1. Ga-Zn-O in the amorphous phase (Ga:Zn at. ratio 5:1), O vacancy (charge +1; the missing O was bonded to 2 Ga and 1 Zn; nearest metals Ga at 1.9 Å, Ga at 1.9 Å, Zn at 2.6 Å, Ga at 3.1 Å and Ga at 3.3 Å): LAK on r2SCAN geometries (remark: not checked against measurements; a learned potential made the glass; this form is never the stable one in HSE06) standard deviation of the whole ESR pattern from In, Ga and H hyperfine splittings 40.5 mT, standard deviation of the whole ESR pattern from In, Ga and H hyperfine splittings (without the nucleus that adds most) 26.8 mT, participation ratio of the spin (as a share of a cell of about 170 atoms) 0.049
2. the gas-phase dissociation TeO(OH) → Te(OH) + O: B2GP-PLYP-D3(BJ)//ωB97X-D3(BJ) (remark: not checked against measurements) bond dissociation energy at 0 K 3.79 eV
3. monoclinic HfO2 [P21/c], interstitial Au, net spin 0 μB at charge +3 and 1 μB at charge +2: DD-r2SCAN (remark: one charge is never the lowest (negative U); such barriers missed their lab check, and real ones can be far lower) Marcus capture barrier (electron capture at charge +3) 1.26 eV
4. one Br atom filling a single Ir vacancy 0.6 Å beneath the Si-terminated (011) facet of IrSi, Br relaxes to an off-site position, axes chosen so that b < a < c: r2SCAN+rVV10 on rescaled rev-vdW-DF2 geometries (remark: the same calculation in rev-vdW-DF2 missed its lab check on pure metals; metastable, as the impurity lies lower away from the site) substitution energy (Br taken from gaseous HBr minus ½ H2, Ir returned to solid Ir) 0.17 eV
5. aqueous conversion of [Cu(C7H3NO4)(H2O)2] (square pyramidal, doublet, ligand bound by 2 carboxyl O and 1 ring N) to [Cu(C7H3NO4)(H2O)] (square planar, doublet, ligand bound by 2 carboxyl O and 1 ring N), balanced by liquid water; ligand, in any protonation state: dipicolinate: r2SCAN-D4/SMD//B3LYP-D4 with no outer waters (remark: not checked against measurements) standard Gibbs energy change at 25 °C 7.7 kJ/mol
6. exchange reaction RuF5(g) + AlH3(g) → RuHF4(g) + AlH2F(g): ωB97X-D3(BJ) Ru-F distance (reacting bond in the first reactant) 1.83 Å, Ru-F Mayer bond order (reacting bond in the first reactant) 0.89, Hirshfeld charge on the Ru in the first reactant 1.02 e, Al-H distance (reacting bond in the second reactant) 1.59 Å, Al-H Mayer bond order (reacting bond in the second reactant) 0.95, Hirshfeld charge on the Al in the second reactant 0.49 e
7. gas-phase dissociative attachment (e + BF(NH2) → NH2⁻ + BF): CCSD(T)//ωB97X-D3(BJ) (remark: not checked against measurements) thermochemical threshold energy at 0 K 2.49 eV
8. VN [P-6m2], vacancy-assisted tungsten migration, on the V sublattice, in a pair with one V vacancy: optB86b-vdW on r2SCAN geometries (remark: the same calculation in r2SCAN missed its lab check) activation energy of diffusion at a fixed vacancy concentration 3.08 eV